DFT results

Task: estimate the LAK on r2SCAN geometries result for an In atom (bonded to 5 O and 1 H; to 6 O without the defect; 2.37 Å from the defect) at an O vacancy holding two H (charge +2; as one H on metal and a hydroxyl; the missing O was bonded to 3 In and 1 Zn; nearest metals Zn at 1.8 Å, In at 2.1 Å, In at 2.4 Å, In at 2.4 Å and Ga at 3.8 Å) in amorphous In-Ga-Zn oxide (In:Ga:Zn = 2:1:1) (remark: such values missed their lab check, which had only other elements; a learned potential made the glass).
Answer: C_Q(¹¹⁵In) 216 MHz

Q: What does DFT-r2SCAN give for an In atom (bonded to 5 O at 2.09 to 2.21 Å) in amorphous indium gallium zinc oxide with an atomic ratio of In:Ga:Zn = 4:1:1 (defect-free, quenched sample 1) (remark: such values missed their lab check, which had only other elements; a learned potential made the glass)?
A: The C_Q(¹¹⁵In) is 125 MHz and the quadrupolar asymmetry parameter η_Q is 0.36.

Q: What does HSE06 on r2SCAN geometries give for an In atom (bonded to 5 O at 2.10 to 2.20 Å) in a-In₂O₃ (defect-free, quenched sample 2) (remark: such values missed their lab check, which had only other elements; a learned potential made the glass; the sign means little, as η is near 1)?
A: The C_Q(¹¹⁵In) is 205 MHz.

Q: What does LAK on r2SCAN geometries give for an In atom (bonded to 4 O; to 5 O without the defect; 2.32 Å from the defect) at an O vacancy (charge +2; the missing O was bonded to 1 In, 1 Ga and 1 Zn; nearest metals In at 2.3 Å, Zn at 2.4 Å, Ga at 2.7 Å, Zn at 2.9 Å and Zn at 3.5 Å) in InGaZnO₄ in a low-density amorphous state at 4.75 g/cm³ (remark: such values missed their lab check, which had only other elements; a learned potential made the glass; includes a lasting rearrangement of the glass)?
A: The C_Q(¹¹⁵In) is 596 MHz.

Task: estimate the HSE06 on r2SCAN geometries result for an In atom (bonded to 6 O at 2.09 to 2.35 Å) in amorphous ternary oxide containing indium and gallium in a mole ratio of 3 to 1 (defect-free, quenched sample 3) (remark: such values missed their lab check, which had only other elements; a learned potential made the glass).
Answer: C_Q(¹¹⁵In) 177 MHz

Task: estimate the DFT-r2SCAN result for an In atom (bonded to 5 O; 3.63 Å from the defect) at interstitial H (charge -1; as a hydroxyl; nearest metals Ga at 2.5 Å, Zn at 2.8 Å, In at 2.9 Å, Ga at 3.0 Å and Zn at 3.3 Å) in amorphous In-Ga-Zn oxide (In:Ga:Zn = 1:1:2) (remark: such values missed their lab check, which had only other elements; a learned potential made the glass; metals trap two of the electrons, and in HSE06 such forms are almost never as stable as charge +1; includes a lasting rearrangement of the glass).
Answer: C_Q(¹¹⁵In) 369 MHz and quadrupolar asymmetry parameter η_Q 0.33

Q: What does LAK on r2SCAN geometries give for an In atom (bonded to 6 O; 3.03 Å from the defect) at an O vacancy holding one H (charge -1; as H on metal; the missing O was bonded to 2 In and 2 Zn; nearest metals Zn at 1.8 Å, In at 2.0 Å, Zn at 2.3 Å, In at 2.7 Å and In at 3.7 Å) in amorphous indium gallium zinc oxide with an atomic ratio of In:Ga:Zn = 5:1:6 (remark: such values missed their lab check, which had only other elements; a learned potential made the glass; it may ionize in a larger cell; metals trap two of the electrons, and in HSE06 such forms are almost never as stable as charge +1)?
A: The C_Q(¹¹⁵In) is 174 MHz.

Q: What does LAK on r2SCAN geometries give for an In atom (bonded to 6 O; 2.84 Å from the defect) at interstitial H (charge -1; as a hydroxyl; nearest metals Ga at 2.4 Å, Zn at 2.6 Å, Zn at 2.6 Å, In at 2.8 Å and Ga at 2.9 Å) in amorphous indium gallium zinc oxide with an atomic ratio of In:Ga:Zn = 2:2:1 (remark: such values missed their lab check, which had only other elements; a learned potential made the glass; it may ionize in a larger cell; metals trap two of the electrons, and in HSE06 such forms are almost never as stable as charge +1)?
A: The C_Q(¹¹⁵In) is -115 MHz.

Task: estimate the DFT-r2SCAN result for an In atom (bonded to 5 O; to 6 O without the defect; 3.31 Å from the defect) at interstitial H (charge -1; as H on metal; nearest metals Zn at 1.6 Å, Zn at 1.8 Å, In at 2.9 Å, Zn at 3.0 Å and In at 3.3 Å) in amorphous indium gallium zinc oxide with an atomic ratio of In:Ga:Zn = 1:1:4 (remark: such values missed their lab check, which had only other elements; a learned potential made the glass; usually not the lowest form at this charge).
Answer: C_Q(¹¹⁵In) 250 MHz and quadrupolar asymmetry parameter η_Q 0.87

Task: estimate the HSE06 on r2SCAN geometries result for an In atom (bonded to 5 O; 3.48 Å from the defect) at an O vacancy holding two H (charge 0; as two H on metals; the missing O was bonded to 1 In, 1 Ga and 2 Zn; nearest metals Zn at 2.0 Å, Zn at 2.0 Å, Ga at 2.5 Å, In at 2.8 Å and Zn at 3.1 Å) in amorphous indium gallium zinc oxide with an atomic ratio of In:Ga:Zn = 2:1:2 (remark: such values missed their lab check, which had only other elements; a learned potential made the glass; includes a lasting rearrangement of the glass).
Answer: C_Q(¹¹⁵In) 193 MHz

Q: What does HSE06 on r2SCAN geometries give for an In atom (bonded to 5 O; to 6 O without the defect; 2.40 Å from the defect) at an O vacancy holding one H (charge +1; as H on metal; the missing O was bonded to 3 In and 1 Ga; nearest metals Ga at 1.8 Å, In at 2.3 Å, In at 2.4 Å, Ga at 3.2 Å and In at 3.3 Å) in amorphous ternary oxide containing indium and gallium in a mole ratio of 1 to 1 (remark: such values missed their lab check, which had only other elements; a learned potential made the glass)?
A: The C_Q(¹¹⁵In) is -141 MHz.

Task: estimate the DFT-r2SCAN result for an In atom (bonded to 6 O; 3.58 Å from the defect) at interstitial H (charge -1; as H on metal; nearest metals In at 1.8 Å, In at 2.2 Å, Ga at 2.3 Å, In at 2.6 Å and Ga at 3.5 Å) in amorphous ternary oxide containing indium and gallium in a mole ratio of 2 to 1 (remark: such values missed their lab check, which had only other elements; a learned potential made the glass; usually not the lowest form at this charge).
Answer: C_Q(¹¹⁵In) 97 MHz and quadrupolar asymmetry parameter η_Q 0.34